Calculated properties

* stack of 6 WSe2 monolayers in AbA BcB CaC BcB AbA BcB order, anion positions in capital letters, lowest atomic plane first: rev-vdW-DF2 (remark: not checked against measurements; sensitive to the choice of valence shells) vertical distance between the adjacent surface atomic planes of layers 1 and 2, counted from the bottom 3.183 Å, vertical distance between the adjacent surface atomic planes of layers 2 and 3, counted from the bottom 3.183 Å, vertical distance between the adjacent surface atomic planes of layers 3 and 4, counted from the bottom 3.184 Å, vertical distance between the adjacent surface atomic planes of layers 4 and 5, counted from the bottom 3.184 Å, vertical distance between the adjacent surface atomic planes of layers 5 and 6, counted from the bottom 3.184 Å
* hydroxylated anatase TiO2(001), with 4.7 terminal OH per nm², reaction O-TiF3* + H2O → O-TiF2(OH)* + HF (co-reactant's ligand exchange; following O-H* + TiF4 → O-TiF3* + HF; the grafted Ti is bonded to one O and one OH of the surface), 1.28 nm² cell: r2SCAN+rVV10 (remark: not checked against measurements) reactant adsorption energy (negative if bound) -0.76 eV, overall reaction energy, from separated reactants to separated products 0.46 eV, energy of the separated products relative to the separated reactants, at the best site found 0.12 eV, energy of the adsorbed products relative to the separated reactants, before desorption 0.01 eV, desorption energy of the volatile product 0.45 eV
* Al_Co at the Si-terminated CoSi2(111)/Ru(0001) coincidence interface, one solute atom per 0.86 nm², with Ru strained 2% and 2% to fit a 7:13 surface-cell match at 5.2° rotation: r2SCAN meta-GGA (remark: this method missed its lab check; an idealized interface, with no sites tried inside the Ru; the conductor would break within itself first) Rice-Wang change in work of separation per solute atom, solute on the Ru fracture surface (negative if embrittling) 0.26 eV, ΔW_sep (solute on the Ru fracture surface) 0.05 J m⁻²
* bare In0.5Ga0.5As(110) surface, surface As atom (bonded to H, 2 Ga and In; 0.6 Å below the adsorbate-free surface's top heavy atom) beside reacted HCl (split into Cl (on In) and H (on As)), areal coverage of 0.69 per square nanometer: HSE06 ΔSCF on r2SCAN+rVV10 geometries (remark: its lab check passed, but had no case like this; the alloy is an ordered stand-in; its calibration, in a metal, may not carry over; other products may be lower) As 3d5/2 binding energy (referenced to the vacuum level of the adsorbate-free surface, calibrated to one measured line) 46.27 eV
* OH-terminated amorphous SiO2 (4.1 OH nm⁻²), etch step (*O)Si(OH)3 + H2O(g) + H2O(g) → *OH + H2O(g) + Si(OH)4(g) (H2O breaking the last Si-O back bond, with a second H2O as the proton's relay; once the site has reacted with 2 H2O), initial d(Si-O) = 1.62, 1.63, 1.63, 1.63 Å at the reacting Si, 1.63 Å bond broken, cell area 1.45 nm²: r2SCAN+rVV10 (remark: one patch of a glass that a learned potential made; one site of one small amorphous model; the surface is metastable, as it has a lower form) Δμ_⊥ per cell (outward positive, post-step minus pre-step surface, any gas product gone) -0.08 e Å
* amorphous In-Ga-Zn oxide (In:Ga:Zn = 1:2:1), Zn atom (bonded to 4 O at 1.88 to 2.11 Å), defect-free, quenched sample 8: r2SCAN with semicore states (remark: such values missed their lab check; a learned potential made the glass; the sign means little, as η is near 1) QCC C_Q for Zn-67 24.3 MHz
* m-HfO2, Y_Hf-In_Hf, charge -1, spin 1/2, about C1 symmetry, nucleus: O with 2 Hf at 2.10 to 2.13 Å and 1 In at 2.50 Å, with the most spin: PBEsol on HSE06 geometries (remark: this charge is never the stable one) Fermi contact hyperfine coupling a_iso of ¹⁷O -21.9 MHz, A_dip(¹⁷O) (A∥ = A_iso + 2A_dip) -84.6 MHz, ¹⁷O C_Q -9.51 MHz, Voronoi spin population of the atom 0.567 electrons
* second transition state in the aqueous cleavage of the Si-Si bond of SiH3-SiH3 (a cluster model of silicon) by HF2⁻, 1 further explicit water, etchant at 1 mol/L, associative path; at this point: Si-Si breaks and 2 H transfers: B3LYP-D4/C-PCM Si–Si distance to the leaving group 3.556 Å, imag. freq. (abs. value) 1306 cm⁻¹
* clean rutile-SnO2(110) slab, surface O atom (bonded to 2 Sn, and to Hf of the adsorbate; 0.1 Å above the adsorbate-free surface's top heavy atom) beside reacted HfCp(NMe2)3 (split into C9H17HfN2 (on O) and C2H6N (on Sn)), areal coverage of 0.78 per square nanometer: r2SCAN ΔSCF on r2SCAN+rVV10 geometries (remark: its lab check passed, but had no case like this; other products may be lower) O 1s binding energy (referenced to the vacuum level of the adsorbate-free surface, calibrated to one measured line) 536.74 eV, oxygen 1s core-electron binding energy shift (ΔCEBE) from the same level in the substrate -0.20 eV, initial-state contribution to the O 1s core-level shift relative to the substrate peak -0.07 eV, final-state component of the O 1s CLS (referenced to the substrate line) -0.13 eV
* Ga2O3 in the amorphous phase, O atom (bonded to 3 Ga; 3.10 Å from the defect) at interstitial H (charge -1; as H on metal; nearest metals Ga at 1.5 Å, Ga at 2.4 Å, Ga at 3.1 Å, Ga at 3.2 Å and Ga at 3.3 Å): r2SCAN meta-GGA (remark: such values missed their lab check; a learned potential made the glass; usually not the lowest form at this charge) nuclear quadrupole coupling constant C_Q of ¹⁷O 5.56 MHz, EFG tensor asymmetry 0.61
* RuAl in Pm-3m, Ta migration by the vacancy mechanism, starting from Ta on Ru's site and a vacancy of Ru, whose lowest pair has Ta moved to Al's site: r2SCAN meta-GGA (remark: not checked against measurements; the host rearranges differently round the pair and the lone vacancy) impurity–vacancy binding energy (positive if attractive) 0.81 eV
* amorphous mixed oxide of indium, gallium and zinc in the atomic proportions 3:1:2, O atom (bonded to 2 In and 2 Zn; to 2 In and 1 Zn without the defect; 2.86 Å from the defect) at an O vacancy holding one H (charge -1; as H on metal; the missing O was bonded to 1 In, 1 Ga and 2 Zn; nearest metals Ga at 2.0 Å, Zn at 2.1 Å, Zn at 2.1 Å, In at 2.5 Å and Ga at 3.3 Å): r2SCAN meta-GGA (remark: not checked against measurements; a learned potential made the glass; it may ionize in a larger cell; metals trap two of the electrons, and in HSE06 such forms are almost never as stable as charge +1; without the cell's charged background, about 0.2 eV higher per unit of positive charge; with the core hole its sign may differ) initial-state chemical shift of the O 1s binding energy from its mean in the defect-free film -0.53 eV, ΔE_B(O 1s, initial state) with respect to the same site in the defect-free cell 0.18 eV
* magnesium zinc selenide MgZnSe2 in P-4m2, Re_Zn, alloy with an ordered atomic arrangement: DD-RSH-CAM nearest-neighbour Re–Se distance, charge state 0 2.57 Å, off-centre displacement of the Re atom at charge 0 0.09 Å
* initially bare Cu(110), then modified (added Cl: 11.2 per nm²), recoil ejection of Cu from the surface, kick along the outward normal to the Cu atom, which has 3 Cu-Cu and 3 Cu-Cl bonds to the surface and lies 0.84 Å below the highest atom, 0.72 nm² cell at 0 K: r2SCAN molecular dynamics (remark: this method missed its lab check on differences between elements' cohesive energies) threshold recoil energy for ejection of Cu as CuCl 4.73 eV
* nickel silicide Ni2Si in Pnma, manganese diffusion by exchange with a vacancy, substitutional on the Ni site, paired with a Ni vacancy, b < a < c setting: RPBE on r2SCAN geometries (remark: not checked against measurements; activation energies built on it missed their lab check) diffusion barrier along [010] 1.30 eV, upper bound on E_m for in-plane migration in (100) 1.38 eV, E_m (3D), upper bound 1.46 eV, highest saddle-point energy for solute jumps, relative to the most stable solute–vacancy pair 1.43 eV
* α-GaN, N_i-Sc_Ga, charge 0, spin 1/2, about C1 symmetry, nucleus: N with 1 N at 1.34 Å, 2 Ga at 1.92 to 1.95 Å and 1 Sc at 2.16 Å, part of the defect, 1.34 Å from the atom with the most spin: r2SCAN on HSE06 geometries ¹⁴N quadrupole coupling constant e²qQ/h -3.78 MHz, Voronoi spin population of the atom 0.215 electrons